Computed values

| formula | symmetry | system | theory | remark | result |
|---|---|---|---|---|---|
| Rh_i in amorphous Y2Si2O7 | - | charge 0, mean over cells' lowest sites | r²SCAN | a learned potential made the glass | q_Bader(Rh) -0.03 e; N↑ − N↓ 1 μ_B |
| Rh_i in amorphous Ga2O3 | - | charge 0, mean over cells' lowest sites | r²SCAN | a learned potential made the glass; charge or spin leaves the guest in some cells | q_Bader(Rh) 0.50 e; N↑ − N↓ 1 μ_B |
| bare Rh(111) | - | surface Rh atom (bonded to 9 Rh, and to N of the adsorbate; 0.1 Å above the adsorbate-free surface's top heavy atom) beside intact adsorbed tBuNH2, coverage 1.01 per nm² | r²SCAN on r²SCAN+rVV10 geometries | - | Rh Bader charge (ground state) 0.10 e; Bader charge on Rh in the core-hole state, including the charge of the hole -0.02 e |
| Ta2N | P-31m | Rh migration by the vacancy mechanism, on Ta's site, paired with a vacancy of Ta | r²SCAN | - | Bader charge on Rh at the saddle point -0.81 e; local magnetic moment on Rh in the transition state 0 μ_B; relaxation volume ΔV_rel at the transition state -0.8 Å^3; shortest Rh-N interatomic distance at the saddle point 2.26 Å; shortest Rh-Ta interatomic distance at the saddle point 2.56 Å |
| an extra Rh atom in amorphous LaAlO3 | - | charge 0, mean over cells' lowest sites | r²SCAN | a learned potential made the glass | q_Bader(Rh) -0.03 e; N↑ − N↓ 1 μ_B |
| Rh_i in amorphous ZrSiO4 | - | charge +1, mean over cells | r²SCAN | a learned potential made the glass | atoms-in-molecules charge of Rh at the migration TS 0.59 e; total magnetic moment at the transition state of migration 0.0 μ_B; nearest-neighbor distance of Rh at the transition state of migration 2.00 Å; E_strain(TS) of the amorphous host, migration 1.69 eV |
| Mo3Si | Pm-3n | Rh migration by the interstitial mechanism | r²SCAN | - | Bader charge on Rh at the saddle point -1.39 e; local magnetic moment on Rh in the transition state 0 μ_B; relaxation volume ΔV_rel at the transition state 24.8 Å^3; shortest Rh-Si interatomic distance at the saddle point 2.07 Å; shortest Rh-Mo interatomic distance at the saddle point 2.27 Å |
| Rh_i in amorphous Ta2O5 | - | charge 0, mean over cells | r²SCAN | a learned potential made the glass | Rh Bader charge, initial configuration of migration 0.36 e; net spin moment at the start of migration 1 μ_B; NN distance of Rh (initial state, IS, of the migration path) 2.11 Å; strain energy of the amorphous host at the initial state of the hop 0.85 eV |
| AlTiN2 | I4_1/amd | Rh-for-N substitution, an ordered alloy | r²SCAN | - | Rh Bader charge -1.75 e; Rh magnetic moment 0 μ_B; defect relaxation volume 16.0 Å^3; closest Rh-Al contact 2.16 Å; closest Rh-Ti contact 2.27 Å; closest Rh-N contact 2.45 Å |
| an extra Rh atom in densified amorphous SiO2 | - | charge 0, mean over cells | r²SCAN | the glass is a bond-switching model | atoms-in-molecules charge of Rh at the migration TS 0.13 e; total magnetic moment at the transition state of migration 1 μ_B; nearest-neighbor distance of Rh at the transition state of migration 2.27 Å; E_strain(TS) of the amorphous host, migration 0.42 eV |
| tungsten semicarbide | P-31m | diffusion of interstitial Rh | r²SCAN | - | Bader charge on Rh at the saddle point -0.52 e; local magnetic moment on Rh in the transition state 0 μ_B; relaxation volume ΔV_rel at the transition state 14.9 Å^3; shortest Rh-C interatomic distance at the saddle point 2.27 Å; shortest Rh-W interatomic distance at the saddle point 2.33 Å |
| Rh_i in amorphous La2O3 | - | charge 0, mean over cells | r²SCAN | a learned potential made the glass | Rh Bader charge, initial configuration of migration -0.04 e; net spin moment at the start of migration 1 μ_B; NN distance of Rh (initial state, IS, of the migration path) 2.01 Å; strain energy of the amorphous host at the initial state of the hop -0.38 eV |